Q: What does HSE06 ΔSCF on r2SCAN+rVV10 geometries give for an N atom (in C9H27N3Sn; bonded to H, 2 C and Sn) of reacted Sn(iPr)(NMe2)3 (turned into C9H27N3Sn (with H2 from the slab, on O)) on OH-terminated α-cristobalite SiO₂(101) bearing 4.9 single Si–OH groups per square nanometer (adsorbed at an areal density of 0.61/nm²) (remark: not checked against measurements; other products may be lower)?
A: The core-level N 1s binding-energy shift (relative to N bonded to 2 C and Sn in gaseous Sn(iPr)(NMe2)3) is 3.18 eV.

Q: What does r2SCAN ΔSCF give for Ti on Si's site next to interstitial H in β-Si3N4 [P63/m] (charge +1, atom: N with 1 H at 1.07 Å, 2 Si at 1.78 to 1.79 Å and 1 Ti at 2.00 Å, 1.1 Å from the defect) (remark: such values missed their lab check)?
A: The N 1s XPS chemical shift vs. the equivalent site in the defect-free crystal is 1.60 eV, the N 1s binding energy minus its site-averaged value in the defect-free lattice is 1.30 eV, the initial-state term of ΔE_B(N 1s) (defective minus perfect crystal, same site) is 1.70 eV and the screening contribution to the N 1s binding-energy shift with respect to the corresponding site in the pristine crystal is -0.10 eV.